DFT results

r²SCAN gives CoAl (cobalt aluminide) [Pm-3m, #221] (isotropic in-plane tensile strain, (100) orientation, out-of-plane lattice spacing optimized) (remark: run without spin, though a magnetic state lies lower at the highest stress; past the first instability in r2SCAN) a d_min(Co–Al) at peak stress (neighbor pairs of the unstrained lattice) of 2.72 Å and a largest separation of initially neighbouring cobalt and aluminum atoms at the highest stress reached of 2.72 Å.